Computed values

We ran RPBE on rescaled rev-vdW-DF2 geometries on Si-terminated MnP-type RhSi(011) with Al substituted for one Rh atom 0.8 Å below the surface (lattice parameters b < a < c) (remark: the same calculation in rev-vdW-DF2 missed its lab check on pure metals) and found that its substitution energy (Al taken from solid Al, Rh returned to solid Rh) is 1.20 eV and its segregation energy (from the like site 3.3 Å deep, negative if this site is favored) is -0.22 eV. When the reaction [C5H7O2]* + Mo(CO)6 → [C5H7O2]Mo(CO)5* + CO at a full inhibitor layer of acetylacetone (enol) (bound by Hacac + OH* → C5H7O2* + H2O; 3.6 per nm²) on amorphous Al2O3 with 7.2 OH per nm² (1.11 nm² cell, gas at 10 Pa) is calculated with transition-state theory on rev-vdW-DF2//r2SCAN+rVV10 (remark: not checked against measurements; one patch of a glass that a learned potential made; the slab has a lower form; with estimated vibrations), the log10 of the net rate per site in s⁻¹, ignoring competing reactions (150 °C) is -10.7, the log10 of the net rate per site in s⁻¹, ignoring competing reactions (250 °C) is -8.6 and the log10 of the net rate per site in s⁻¹, ignoring competing reactions (350 °C) is -7.2. When Bi adatom on free-standing graphene with a hexavacancy (one six-membered ring missing) whose 6 rim atoms are replaced by O is calculated with RPBE on r2SCAN+rVV10 geometries (remark: the same calculation in r2SCAN+rVV10 missed its lab check), the binding energy (at its deepest site, against the free atom, positive if bound) is -0.11 eV and the energy relative to an adatom on the pristine sheet (at its deepest site) is -0.01 eV. We ran LC-ωPBE-D3(BJ)/SMD//B3LYP-D4 on the aqueous cleavage of the Si-O bond of SiF3-OSi(OH)F2 (a cluster model of SiO2) by HF2⁻ (3 further explicit waters, etchant at 1 mol/L, associative path) (remark: this method missed its lab check) and found that its Gibbs energy barrier at 25 °C (largest rise from the reactants or any minimum reached first) is 20.1 kJ/mol and its log10 of the Eyring rate per bond in s⁻¹ (25 °C, 1 mol/L of etchant) is 9.3. When In_Si in CoSi(100) (Co/Si-terminated, site depth 4.4 Å) is calculated with rev-vdW-DF2, the height of In above the clean surface's top atoms is -4.35 Å, the displacement of In from the lattice site is 0.04 Å, the distance from In to the nearest Co is 2.47 Å, the distance from In to the nearest Si is 2.76 Å, the Bader charge of In is 0.43 e and the largest displacement of a host atom is 0.20 Å. We ran rev-vdW-DF2 on the surface step SiCl* + H* → HCl* + Si* over Si-terminated CoSi2(111) (remark: this method missed its lab check) and found that its activation barrier from the separately adsorbed reactants is 1.77 eV. We ran r²SCAN on a Ga atom (bonded to 4 O; 3.56 Å from the defect) at an O vacancy (charge +2; the missing O was bonded to 1 In and 3 Zn; nearest metals In at 2.2 Å, Zn at 2.3 Å, Zn at 2.4 Å, Zn at 2.5 Å and Ga at 3.6 Å) in a-InGaZnO4 at a low density of 5.24 g/cm³ (remark: such values missed their lab check; a learned potential made the glass; includes a lasting rearrangement of the glass) and found that its quadrupole coupling C_Q of ⁷¹Ga is 17.0 MHz and its field-gradient asymmetry η is 0.60. When an O vacancy near the interface of the (001) face of monoclinic HfO2 on amorphous SiO2 (3.4 Å into the amorphous SiO2 from interface 1, at a site bonded to 2 Si, Fermi level at the VBM of monoclinic HfO2, against O2 molecules) is calculated with HSE06 (remark: one site in one model; not checked against measurements), the formation energy (charge +2) is 1.55 eV, the formation energy (charge +1) is 4.18 eV, the formation energy (charge 0) is 6.14 eV, the formation energy (charge -1) is 12.07 eV and the formation energy (charge -2) is 17.82 eV. When the gas-phase ion-pair formation e⁻ + SnMe3(CH2Ph) → SnMe3⁺ + CH2Ph⁻ + e⁻ is calculated with PBE0-D3(BJ)//ωB97X-D3(BJ) (remark: not checked against measurements), the thermochemical threshold energy at 0 K is 7.91 eV. We ran HSE06 on r2SCAN geometries on a Ga atom (bonded to 5 O; 2.04 Å from the defect) at an O vacancy (charge 0; the missing O was bonded to 1 In and 2 Ga; nearest metals Ga at 1.4 Å, Ga at 2.0 Å, In at 2.1 Å, Ga at 3.4 Å and Ga at 3.4 Å) in amorphous InGaO_x (In/Ga = 1/2) (remark: such values missed their lab check; a learned potential made the glass) and found that its quadrupole coupling C_Q of ⁷¹Ga is 25.8 MHz. When an In atom (bonded to 5 O; 3.44 Å from the defect) at an O vacancy holding one H (charge -1; as H on metal; the missing O was bonded to 4 In; nearest metals Ga at 1.7 Å, In at 1.7 Å, In at 1.8 Å, In at 3.2 Å and Zn at 3.6 Å) in amorphous phase of In-Ga-Zn-O with 4:1:1 cation stoichiometry is calculated with HSE06 on r2SCAN geometries (remark: such values missed their lab check, which had only other elements; a learned potential made the glass; it may ionize in a larger cell; metals trap two of the electrons, and in HSE06 such forms are almost never as stable as charge +1), the quadrupole coupling C_Q of ¹¹⁵In is 176 MHz. We ran r2SCAN+rVV10 on rock salt Al0.75Sc0.25N with Lu on 8.33% of the cation sites (stress-free, one quasi-random Al32Sc12Lu4N48 cell) and found that its mean Bader charge of Al is 2.52 e, its mean Bader charge of Sc is 1.89 e, its mean Bader charge of Lu is 1.93 e and its mean Bader charge of N is -2.31 e. We ran ωB97M-V without VV10//ωB97X-D3(BJ) on gaseous SMe (name: methanethiyl radical) (remark: not checked against measurements) and found that its mean static electronic polarizability is 5.27 Å³. We ran RPBE on a single Mo adatom on the Ru(0001) surface whose outermost layer is one-quarter Co (remark: not checked against measurements; the added element's arrangement is assumed) and found that its hopping diffusion barrier in the easiest direction is 0.626 eV. When the gas-phase abstraction Ru(C2H5)Cp(CO)2 + CH3 → Ru(CH3CH)Cp(CO)2 + CH4 is calculated with PBE0-D3(BJ)//ωB97X-D3(BJ) (remark: the same calculation in ωB97M-V missed its lab check on activation energies), the activation enthalpy at 298 K (from separated reactants, doublet path) is 21.1 kJ/mol. We ran rev-vdW-DF2//r2SCAN+rVV10 on the reaction In* + 3 F* + 3 Sn(acac)2(g) → In vacancy + In(acac)3(g) + 3 SnF(acac)(g) at a top In atom (originally bonded to 3 O and 3 F) on surface-fluorinated bixbyite In2O3(111) (F coverage: 3.4 atoms/nm²) (A = 1.78 nm² per surface cell) (remark: r2SCAN+rVV10 missed its lab check on which materials etch) and found that its overall reaction energy per atom removed is 3.49 eV. We ran harmonic transition-state theory on RPBE//rev-vdW-DF2 on the reaction MoHCp2* → MoH(Cp)* + (Cp)* on Mo(321) and found that its log10 of the forward rate constant in s⁻¹ (200 °C) is 11.1, its log10 of the forward rate constant in s⁻¹ (300 °C) is 11.4, its log10 of the forward rate constant in s⁻¹ (400 °C) is 11.7 and its log10 of the backward rate constant in s⁻¹ (300 °C, per site at unit coverages) is 4.0. When AlN (wurtzite), Be content 16.7% and Sn content 16.7% of cation sites (stress-free, Al32Be8Sn8N48 SQS supercell, one configuration, monodomain) is calculated with r2SCAN+rVV10 (remark: this method missed its lab check), the piezoelectric constant d33 is 5.5 pm/V, the piezoelectric constant d31 is -2.3 pm/V, the piezoelectric constant d15 is -2.7 pm/V and the piezoelectric constant d33,f of a clamped film (along c) is 4.12 pm/V. When the gas-phase reaction AuCl(PEt3) → AuCl + PEt3 is calculated with a collision-limit estimate on PBE0-D3(BJ) (remark: not checked against measurements), the log10 of an upper bound on the high-pressure rate constant in s⁻¹ (200 °C) is -15.9, the log10 of an upper bound on the high-pressure rate constant in s⁻¹ (300 °C) is -9.9 and the log10 of an upper bound on the high-pressure rate constant in s⁻¹ (400 °C) is -5.7. When the Ag (fcc) symmetric tilt GB (Σ83, plane (119), axis [1-10]) is calculated with r²SCAN (remark: not checked against measurements; a lower structure may exist; the cut leaves faces that lie above the crystal's plain ones; may depend on the cell's size), the work of separation is 1.82 J/m². We ran TASK on B19 MoIr (remark: not checked against measurements) and found that its ballistic conductance per area (across the (111) plane) is 1.15 ×10¹⁵ S/m² and its ballistic conductance per area (mean over all planes) is 1.11 ×10¹⁵ S/m². We ran r2SCAN-D4//PBE0-D3(BJ) on the gas-phase reaction [CuF]2 → 2 CuF (remark: not checked against measurements) and found that its dissociation enthalpy at 298 K is 210.4 kJ/mol. We ran HSE06 on r2SCAN+rVV10 geometries on o-HfO2 (Pca2₁, polar) (coherent with the (101) plane of the polar phase at +1% biaxial strain, in its own most stable orientation) (remark: not checked against measurements) and found that its theoretical band gap is 6.11 eV. When the etch step (*N)2SiF2 + COF2(g) → (*N)SiF3 + *N(COF) (COF2 breaking the Si-N back bond; once the site has reacted with 1 HF; the site also has a dative bond to *NH2) on β-Si3N4(0001) surface with 6.0 NH2 groups and 6.0 NH groups per nm² (1.50 nm² slab model) is calculated with r2SCAN+rVV10 (remark: charges from the smooth valence density), the total Bader charge of the atoms that came from the gas (at the transition state) is -0.47 e and the total Bader charge of the atoms that came from the gas (with the products adsorbed) is -0.64 e.